First-principles data

Task: estimate the PBEsol result for triclinic BeAg2SnTe4 (space group P1).
Answer: volume 29 Å³/atom

Task: estimate the LDA result for a sheet of PbFI (-1% uniaxial strain in its plane, at right angles to a shortest lattice vector).
Answer: ionization energy 6.6 eV

Q: What does HSEsol give for rhombohedral BaLi4As2 (space group R-3m)?
A: The calculated band gap is 1.2 eV.

Q: What does r2SCAN give for rhombohedral YCuSTe (space group R-3m)?
A: The energy of formation is -1.3 eV/atom.

Task: estimate the PBEsol result for tetragonal IrRh6In (space group P4/mmm) (remark: without LO-TO splitting).
Answer: top optical phonon 241 cm-1

Task: estimate the HSE06 result for SrCaLa2CoTe2O12 (space group R3).
Answer: net moment 0.2 μB/atom

Task: estimate the vdW-DF3-opt1 result for orthorhombic carbon diselenide (space group Pbcn) (under an applied pressure of 2 GPa).
Answer: volume 24 Å³/atom

Q: What does PBEsol give for rhombohedral TiNb5B3 (space group R3)?
A: The density of states within about 0.2 eV of the Fermi level is 0.656 states/eV per atom.

Task: estimate the r2SCAN result for CoMn2NbO6 (space group P1).
Answer: hole mass (harmonic mean over directions) 2.910 m_e, shear modulus (Hill average) 54.08 GPa, Young's modulus (Hill average) 145.7 GPa, largest spin moment on one atom 4.201 μB, Poisson's ratio (Hill average) 0.347 and longitudinal speed of sound in a polycrystal 6.514 km/s

Task: estimate the PBEsol result for tetragonal Mn3GeTe4 (space group I-42m) (remark: not the ground state).
Answer: net moment 1.7 μB/atom

Task: estimate the PBEsol result for tetragonal manganese mononitride (space group I4/mmm) (ε_biax = +1% in the (001) plane).
Answer: volume 9 Å³/atom

Q: What does LDA give for trigonal NbPt3S3Se5 (space group P3m1)?
A: The density of states within about 0.4 eV of the Fermi level is 0.316 states/eV per atom.

Task: estimate the PBEsol result for Nb6W5Ni (space group Immm).
Answer: elastic Debye temperature 352.6 K

Q: What does PBEsol give for trigonal RbAgPtF6 (space group P312)?
A: The volume is 19 Å³/atom.

Task: estimate the PBEsol result for tetragonal Sc5Rh4Pd (space group P4/mmm).
Answer: energy of formation -1.0 eV/atom

Q: What does RPA@r2SCAN give for Pt2In3 (space group P-3m1)?
A: The energy of formation is -0.6 eV/atom.